DFT results

compound, symmetry, system, theory, remark, maximum zone-center phonon frequency (no LO-TO splitting) [cm⁻¹]
orthorhombic SSe3Sn4, "Pmmm, no. 47", using the Pb4SSe3 cell parameters, DFT-PBEsol, without LO-TO splitting, 156
hexagonal cesium magnesium bromide (CsMgBr3), "P63/mmc, no. 194", using the CsMgI3 cell parameters, DFT-HSE06, without LO-TO splitting, 273
tetragonal Mg2Pd3Sc, "P4/mmm, no. 123", -, PET-OMAD-S (machine-learned potential), without LO-TO splitting, 299
monoclinic Ba2Cl3I, "Cm, no. 8", -, r2SCAN+rVV10, without LO-TO splitting, 199
tetragonal GaMnV, "I4mm, no. 107", -, DFT-HSE06, without LO-TO splitting, 399
rhombohedral Sb2Ta3, "R-3m, no. 166", -, MACE-MPA-0 (machine-learned potential), without LO-TO splitting, 168
tetragonal AtH2Na3, "I4/mmm, no. 139", under biaxial strain of +2% in the (001) plane, DFT-r2SCAN, without LO-TO splitting, 783
tetragonal BaBi2Ca2OSr, "I4mm, no. 107", -, MACE-MPA-0 (machine-learned potential), without LO-TO splitting, 279
Hf2WAl3, R-3m, +1.5% uniaxial strain along [0001], DFT-HSE06, without LO-TO splitting, 491
tetragonal Mo8Pd, "I4/mmm, no. 139", -, EAM (force field), without LO-TO splitting, 253
monoclinic Cd3GaIn2P3Se3, "Cm, no. 8", under 1 GPa pressure, MACE-MPA-0+D3(BJ) (machine-learned potential), without LO-TO splitting, 341
triclinic H4In3Se4Tl, "P1, no. 1", -, r2SCAN+D3(BJ), without LO-TO splitting, 4349
orthorhombic C4HfSi3, "Amm2, no. 38", -, GFN1-xTB (tight binding), without LO-TO splitting, 768
tetragonal CaIr2Ti2, "I4/mmm, no. 139", -, DFT-HSE06, without LO-TO splitting, 306
tetragonal AlIn3Ti6Zn2, "I4mm, no. 107", -, DFT-r2SCAN, without LO-TO splitting, 293
hexagonal AsNiY, "P63/mmc, no. 194", -, DFT-HSE06, without LO-TO splitting, 260
zincblende magnesium selenide, -, under biaxial strain of +2.25% in the (111) plane, DFT-PBEsol, without LO-TO splitting, 261
orthorhombic BeCd4SeTe4, "Imm2, no. 44", -, DFT-r2SCAN, without LO-TO splitting, 415
GdCuO2, P63/mmc, "-3% biaxial strain in the (0001) plane, other dimensions held", rigid-ion Morse (force field), doubtful: it relaxed to a cell whose proportions differ from the given one's by over 8%; without LO-TO splitting, 828
trigonal CaCu2Pb2Sc, "P-3m1, no. 164", -, DFT-PBEsol, without LO-TO splitting, 214
tetragonal Al7Cu, "P4/mmm, no. 123", -, DFT-PBEsol, without LO-TO splitting, 337
tetragonal CaGa6Pd, "P4/mmm, no. 123", using the CaPdAl6 cell parameters, DFT-HSE06, without LO-TO splitting, 232
TiRhCo2, I4/mmm, at 4.5 GPa, HISS, without LO-TO splitting, 283
monoclinic AlGaIn2P2Sb2, "Cm, no. 8", "(010)-plane biaxial strain: -2.4%, cell clamped out of plane", DFT-PBEsol, without LO-TO splitting, 397